Computed values

Q: What does ωB97M-V//ωB97X-D3(BJ) give for the gas-phase ligand exchange SiH3N(CH3)2 + AlH3 → SiH4 + AlH2(N(CH3)2)?
A: The ratio of the Eckart tunneling-corrected to the uncorrected rate constant for the highest TS at 100 °C is 1, the ratio of the Eckart tunneling-corrected to the uncorrected rate constant for the highest TS at 200 °C is 1, the ratio of the Eckart tunneling-corrected to the uncorrected rate constant for the highest TS at 300 °C is 1 and the ratio of the Eckart tunneling-corrected to the uncorrected rate constant for the highest TS at 400 °C is 1.

Task: estimate the ωB97M-V//ωB97X-D3(BJ) result for the gas-phase reaction Si(CH3)2(N(CH3)2)2 + Si(OH)(NH2)3 → Si(CH3)2(N(CH3)2)(OSi(NH2)3) + HN(CH3)2 (second reactant: a molecular model of a silanol on nitride; surface modeled: silicon nitride).
Answer: ratio of the Eckart tunneling-corrected to the uncorrected rate constant for the highest TS at 100 °C 1, ratio of the Eckart tunneling-corrected to the uncorrected rate constant for the highest TS at 200 °C 1, ratio of the Eckart tunneling-corrected to the uncorrected rate constant for the highest TS at 300 °C 1 and ratio of the Eckart tunneling-corrected to the uncorrected rate constant for the highest TS at 400 °C 1

Task: estimate the ωB97M-V//ωB97X-D3(BJ) result for the gas-phase reaction HfCp2Cl2 + HOSiH2OSiH2OH → Hf(OSiH2OSiH2OH)CpCl2 + CpH (path: direct proton transfer from the second OH; second reactant: a molecular model of a pair of neighbouring silanols; surface modeled: silica).
Answer: ratio of the Eckart tunneling-corrected to the uncorrected rate constant for the highest TS at 100 °C 2.3, ratio of the Eckart tunneling-corrected to the uncorrected rate constant for the highest TS at 200 °C 1.7, ratio of the Eckart tunneling-corrected to the uncorrected rate constant for the highest TS at 300 °C 1.4 and ratio of the Eckart tunneling-corrected to the uncorrected rate constant for the highest TS at 400 °C 1.3

Task: estimate the ωB97M-V//ωB97X-D3(BJ) result for the gas-phase ligand exchange Ru(C2H5)Cp(CO)2 + AlI3 → RuCpI(CO)2 + Al(C2H5)I2.
Answer: ratio of the Eckart tunneling-corrected to the uncorrected rate constant for the highest TS at 100 °C 1, ratio of the Eckart tunneling-corrected to the uncorrected rate constant for the highest TS at 200 °C 1, ratio of the Eckart tunneling-corrected to the uncorrected rate constant for the highest TS at 300 °C 1 and ratio of the Eckart tunneling-corrected to the uncorrected rate constant for the highest TS at 400 °C 1